Computed values

compound & space group & case & theory & electron affinity χ [eV] \\
\hline
Zn$_5$S$_2$Se$_2$Te & No. 119 & (100) surface plane, thickness t = 4.0 Å & PBE & 3.41 \\